First-principles data

[r2SCAN+D3(BJ)] CO2 [Pbcn], at 1.5 GPa: mean electron effective mass = 0.73 electron masses
[TASK] KMg4PAs2 [P4/mmm], at 1 GPa: mean electron effective mass = 0.36 electron masses
[DFT-PBEsol] AgFeBr2I2 [C2]: mean electron effective mass = 3.18 electron masses
[GLLB-SC] ordered CdSn0.5Si0.5P2 [I-4]: mean electron effective mass = 0.14 electron masses
[SCAN+rVV10] RbMgIrCl6 [P312] (remark: doubtful): mean electron effective mass = 4.63 electron masses
[mBJ] ordered Sn0.75Ge0.25O2 [Pmmm], +1% biaxial strain in the (010) plane: mean electron effective mass = 0.25 electron masses
[PBEsol+D3(BJ)] MgBi2O4 [C2/m] (remark: doubtful): mean electron effective mass = 0.61 electron masses
[DFT-PBEsol] BaYSe2H [P4/mmm]: mean electron effective mass = 0.39 electron masses
[mTASK] α-tungsten(VI) chloride, +2.25% shear strain between [1-100] and [11-20] (remark: doubtful): mean electron effective mass = 1.85 electron masses
[DFT-PBEsol] LaScAl2O6 [P4/mmm], +2.25% shear strain between [100] and [001] (remark: doubtful: the result may have an error that comes from the set-up or the analysis): mean electron effective mass = 0.72 electron masses
[optB88-vdW] C7H5As [Pc]: mean electron effective mass = 2.15 electron masses
[optPBE-vdW] YCO [C2/m] (remark: doubtful): mean electron effective mass = 0.85 electron masses